DFT results

Formula & Space group & Functional & Result & observed \\
\hline
PbCN₂ & Pnma & r²SCAN & ion-clamped dielectric constant 5.53; min ω_opt(Γ) 10 cm⁻¹; highest phonon frequency at Γ with the non-analytical term correction 2165 cm⁻¹; average frequency ω_avg of the polar lattice vibrations 74 cm⁻¹ & - \\
KBiI₄O₁₂ & Pnc2 & r²SCAN & ion-clamped dielectric constant 4.42 & - \\
Zn₄KP₃ & R3̄m & r²SCAN & ion-clamped dielectric constant 9.11; min ω_opt(Γ) 50 cm⁻¹; highest phonon frequency at Γ with the non-analytical term correction 350 cm⁻¹; average frequency ω_avg of the polar lattice vibrations 82 cm⁻¹ & - \\
Te₇O₁₂F₄ & P1 & r²SCAN & ion-clamped dielectric constant 3.95 & - \\
zircon-type VScO₄ & I4₁/amd & GGA-PBEsol & ion-clamped dielectric constant 5.10; min ω_opt(Γ) 99 cm⁻¹; highest phonon frequency at Γ with the non-analytical term correction 957 cm⁻¹; Reststrahlen band width (Re ε < 0) within 770–1250 cm⁻¹ 140 cm⁻¹ & - \\
NaAs & P2₁2₁2₁ & r²SCAN & ion-clamped dielectric constant 8.40; min ω_opt(Γ) 32 cm⁻¹; highest phonon frequency at Γ with the non-analytical term correction 230 cm⁻¹ & - \\
CaCs₄F₆ & R3̄m & r²SCAN & ion-clamped dielectric constant 2.16; min. optical phonon freq. -64 cm⁻¹; maximum phonon frequency ω_max 394 cm⁻¹ & - \\
NiK₂S₂ & Immm & r²SCAN & ion-clamped dielectric constant 5.12 & - \\
sulvanite-type TaCu₃Te₄ & - & r²SCAN & ion-clamped dielectric constant 8.44; min ω_opt(Γ) 65 cm⁻¹; highest phonon frequency at Γ with the non-analytical term correction 226 cm⁻¹; Pekar factor 1/ε∞ − 1/ε_0 0.0044 & - \\
NaSbSe₂ & C2/c & r²SCAN & ion-clamped dielectric constant 8.72; min ω_opt(Γ) 48 cm⁻¹; highest phonon frequency at Γ with the non-analytical term correction 220 cm⁻¹; average frequency ω_avg of the polar lattice vibrations 70 cm⁻¹ & - \\
CsCl-type NaCl & - & r²SCAN & ion-clamped dielectric constant 2.58; min. optical phonon freq. 95 cm⁻¹; highest phonon frequency at Γ with the non-analytical term correction 231 cm⁻¹; ν(Na) for oscillation in unison with its own images 120 cm⁻¹ & NaCl (NaCl structure, Fm-3m): electronic permittivity = 2.25 (square of refractive index) \\
Ba₃AsN & P6₃/m & r²SCAN & ion-clamped dielectric constant 8.74 & - \\
CaSO₄ & P6₂22 & r²SCAN & ion-clamped dielectric constant 2.34; min ω_opt(Γ) 42 cm⁻¹; highest phonon frequency at Γ with the non-analytical term correction 1231 cm⁻¹ & CaSO4 (anhydrite, Cmcm): electronic permittivity = 2.5 (polycrystal, optical frequencies) \\
ordered LiBa₀.₅Sr₀.₅F₃ & Fm3̄m & r²SCAN & ion-clamped dielectric constant 2.42; min. optical phonon freq. -79 cm⁻¹; highest phonon frequency at Γ with the non-analytical term correction 536 cm⁻¹ & - \\
Cr₃Sc₂O₁₂ & Ia3̄d & r²SCAN & ion-clamped dielectric constant 3.80; min. optical phonon freq. 52 cm⁻¹; highest phonon frequency at Γ with the non-analytical term correction 1038 cm⁻¹; maximum refractive index n over all polarization directions 1.95; largest principal component of the Born dynamical charge on scandium 6.67 e & - \\
KBO2 & Fd-3m & r²SCAN & ion-clamped dielectric constant 2.91; min. optical phonon freq. -130 cm⁻¹; highest phonon frequency at Γ with the non-analytical term correction 1074 cm⁻¹ & - \\